Calculated properties

formula	case	method	remark	change in electrostatic potential difference (top vacuum minus bottom vacuum) [V]	change in the mean electrostatic potential at GaSe-type InTe's atoms relative to the polar layer's [V]
1L InTe (GaSe type) on polar 1L Ga2Se3 (α-In2Se3 type)	√3×√3 on 2×2 cells, rotated by 30°, the polar layer strained to fit, as the polar layer's dipole switches from away from GaSe-type InTe to toward it	optB86b-vdW	not checked against measurements	2.143	1.005